Calculated properties

When the (110) surface of Co in Fm-3m (4.9 Å film) is calculated with SevenNet-0 (machine-learned potential), the surface energy is 2.45 J/m2. In experiments on Co (Fm-3m), the mean surface energy is 2.282 J/m² (high temperature, near melting point). We ran r²SCAN on the (010) surface of BeCd4Se2Te3 in Cm (8.6 Å film) and found that its surface energy is 0.28 J/m2. We ran PET-MAD-S 1.6 (machine-learned potential) on a CsCl-type CuY(110) slab (4.8-Å-thick slab) and found that its surface energy is 1.02 J/m2. We ran GGA-PBE on a hexagonal close-packed nickel(10-10) slab (4.3-Å-thick slab) and found that its surface energy is 1.97 J/m2. In experiments on Ni (Fm-3m), the mean surface energy is 2.28 J/m² (crystal-vapor). We ran r²SCAN on an anatase hafnium oxide(001) slab (13.1-Å-thick slab) (remark: doubtful: it includes the strain energy of another functional's geometry) and found that its surface energy is 1.44 J/m2. When a B19 MoPt(001) slab (19.6-Å-thick slab) is calculated with MACE-MPA-0 (machine-learned potential), the surface energy is 2.23 J/m2. We ran PBEsol+D3(BJ) on the (100) surface of NaAgO2 (sodium silver oxide) in C2/m (11.2-Å-thick slab) (remark: doubtful: it includes the strain energy of another functional's geometry) and found that its surface energy is 0.68 J/m2. We ran PW91 on the (10-10) surface of ZnAl2 intermetallic in P-3m1 (12.1-Å-thick slab) (remark: doubtful: it includes the strain energy of another functional's geometry) and found that its surface energy is 0.76 J/m2. When the (11-20) surface of WMoC in P3m1 (7.6 Å film) is calculated with GGA-PBE (remark: doubtful: it includes the strain energy of another functional's geometry), the surface energy is 3.16 J/m2. We ran rev-vdW-DF2 on an Ag2HgSiTe4(100) slab in I-42m (9.4-Å-thick slab) (remark: doubtful: it includes the strain energy of another functional's geometry) and found that its surface energy is 0.48 J/m2. We ran GGA-PBEsol on a magnesium tantalate(001) slab in P42/mnm (9.2-Å-thick slab) and found that its surface energy is 2.13 J/m2. When a Br2ClCsGe(010) slab in Cm (12.0-Å-thick slab) is calculated with GGA-PBE, the surface energy is 0.06 J/m2. When the (010) surface of ScNbSi2 (scandium niobium silicide) in Pmn21 (13.9-Å-thick slab) is calculated with vdW-DF (remark: doubtful: it includes the strain energy of another functional's geometry), the surface energy is 1.85 J/m2. When the (001) surface of W2MoSi6 in C222 (13.2 Å film) is calculated with PET-OMAD-S (machine-learned potential), the surface energy is 1.89 J/m2. When an ordered InP0.8As0.2(100) slab in Imm2 (6.4-Å-thick slab) is calculated with GGA-PBE, the surface energy is 0.60 J/m2. We ran PET-MAD-S 1.6 (machine-learned potential) on an ordered ZnS0.5Se0.5(11-20) slab in R3m (4.0-Å-thick slab) and found that its surface energy is 0.39 J/m2. When the (100) surface of PdAu intermetallic in P4/nmm (8.6-Å-thick slab) is calculated with r²SCAN (remark: doubtful: it includes the strain energy of another functional's geometry), the surface energy is 1.47 J/m2. When an ordered Hf0.5Ti0.5O2(100) slab in P-421m (4.8-Å-thick slab) is calculated with SevenNet-l3i5 (machine-learned potential), the surface energy is 0.85 J/m2. When an ordered Si1.5Ge0.5C(100) slab in Imm2 (6.2-Å-thick slab) is calculated with GGA-PBE (remark: doubtful: it includes the strain energy of another functional's geometry), the surface energy is 1.41 J/m2. When the (111) surface of Zr3Al in Pm-3m (10.0 Å film) is calculated with LDA (remark: doubtful: it includes the strain energy of another functional's geometry), the surface energy is 1.94 J/m2. When the (010) surface of Ga2AlAs3 (gallium aluminum arsenide) in Imm2 (12.1-Å-thick slab) is calculated with r²SCAN, the surface energy is 0.70 J/m2. We ran r2SCAN+D3(BJ)-ATM on the (10-10) surface of NaBaP (sodium barium phosphide) in P-62m (6.8-Å-thick slab) and found that its surface energy is 0.75 J/m2. We ran GGA-PBE on the (010) surface of Pt3Ge in C2/m (3.9 Å film) (remark: doubtful: it includes the strain energy of another functional's geometry) and found that its surface energy is 1.68 J/m2. We ran PET-OMAD-S (machine-learned potential) on a GeSiW(100) slab in C2/m (4.0-Å-thick slab) and found that its surface energy is 1.97 J/m2. We ran GGA-PBEsol on the (10-11) surface of rhombohedral Bi in R-3m (15.1 Å film) (remark: doubtful: it includes the strain energy of another functional's geometry) and found that its surface energy is 0.46 J/m2. As measured, Bi (phase not stated) has a mean surface energy of 0.55 J/m² (523 K, approximate value). We ran GGA-PBEsol on the (11-20) surface of NiTeSe in P3m1 (3.7 Å film) and found that its surface energy is 0.55 J/m2. We ran rVV10 on an alpha-zirconium monosilicide(010) slab in Pnma (3.8-Å-thick slab) (remark: doubtful: it includes the strain energy of another functional's geometry) and found that its surface energy is 1.97 J/m2. When the (0001) surface of corundum V2O3 in R-3c (9.5 Å film) is calculated with GGA-PBEsol, the surface energy is 1.89 J/m2. We ran GGA-PBEsol on the (11-20) surface of CoPd intermetallic in R-3m (7.9-Å-thick slab) and found that its surface energy is 2.07 J/m2. We ran GGA-PBEsol on a rhodium silicide(010) slab in P21/c (4.6-Å-thick slab) (remark: doubtful: it includes the strain energy of another functional's geometry) and found that its surface energy is 2.07 J/m2. We ran GGA-PBEsol on the (11-20) surface of SrMn2P2 (strontium manganese phosphide) in P-3m1 (5.7-Å-thick slab) and found that its surface energy is 1.16 J/m2. We ran Stillinger-Weber (force field) on an ordered CdS0.5Se0.5(11-20) slab in P3m1 (8.4-Å-thick slab) and found that its surface energy is 0.84 J/m2.